Formula	Space group	Method	Result	lab value
orthorhombic As1 Ca1 Na1 O4	Pnma, no. 62	r²SCAN	net moment 0.00 μB/atom	-
rhombohedral La5 Sb1 Te4	R-3m, no. 166	r²SCAN+rVV10	shear modulus 27 GPa; Young's modulus 71 GPa	-
hexagonal Co3 Mo1(11-24)	P-6m2, no. 187	r²SCAN	surface energy 2.17 J/m2	-
tetragonal Ag3 Zr2	P4/nmm, no. 129	r²SCAN	net moment 0.00 μB/atom	-
orthorhombic Ge3 Sr2	Cmcm, no. 63	r²SCAN	density 4.80 g/cm³; energy above competing phases 58 meV/atom; cohesive energy 3.62 eV/atom; states at Fermi level 0.43 per eV per atom	-
rhombohedral S1 Sb2 Te2	R-3m, no. 166	HSE	density-of-states mass of the electrons in HSE06 0.47 mₑ; complexity factor of the electrons in HSE06 3.9; electron mass in HSE06, in the lightest direction 0.14 mₑ; electron mass in HSE06, in the heaviest direction 0.59 mₑ; least vertical distance from the electrons' band to the next, near its edge, in HSE06 0.38 eV; assured complexity factor of the electrons in HSE06 3.9	-
tetragonal Fe3 Ir1	P4/mmm, no. 123	r²SCAN	net moment 2.38 μB/atom	-
monoclinic Ag2 F7 Zr1	C2/c, no. 15	r²SCAN+rVV10	bulk modulus 89 GPa	-
gamma-calcium sulfate	P6222, no. 180	Boltzmann equation in r²SCAN+rVV10	share of the lattice thermal conductivity that is tunnelling between modes at 300 K by the Boltzmann equation in r2SCAN 15.23 %; ratio of the best direction's lattice thermal conductivity to the worst's at 300 K by the Boltzmann equation in r2SCAN 1.64; lattice thermal conductivity in its worst direction at 300 K by the Boltzmann equation in r2SCAN 2.37 W/(m K); mean width of the phonons, as a share of their frequency, at 300 K by the Boltzmann equation in r2SCAN 3.01 %; mean lattice thermal conductivity in r2SCAN with dispersion forces at 300 K 2.87 W/(m K)	CaSO4 (Cmcm): thermal conductivity = 5.2 W/(m K) (273 K)
monoclinic Cu2 Hg1 S3 Se1 Si1	Cm, no. 8	HSE	theoretical band gap 1.40 eV	-
tetragonal ordered Mg0.75Zn0.25Te(110)	I-42m, no. 121	r²SCAN	surface energy 0.36 J/m2	-
orthorhombic ordered CdSn0.5Si0.5N2	Pmn21, no. 31	HSE	theoretical band gap 1.34 eV	-
rhombohedral In1 Te2 Y1	R-3m, no. 166	r²SCAN+rVV10	free path beyond which half of the heat is carried at 300 K by the Boltzmann equation in r2SCAN 12.4 nm; share of the heat-carrying phonons' scattering that is by four-phonon collisions at 300 K by the Boltzmann equation in r2SCAN 20.4 %	-
monoclinic Ba3 Br1 O2(110)	P21/m, no. 11	r²SCAN	surface energy 0.30 J/m2	-
monoclinic S4 Sc6 Zn1	C2/m, no. 12	r²SCAN	energy of formation -1.55 eV/atom	-
orthorhombic Hg1 Lu1 Pb1	Cmmm, no. 65	r²SCAN	energy of formation -0.33 eV/atom	-